Calculations on MgPbGe2N4 (Cm) with revTPSS yield an effective mass of electrons of 0.56 m_0.